compound; symmetry; method; γ_surf [J/m^2]
Ca7Ge3O2(010) surface; Cmmm, no. 65; r²SCAN; 0.4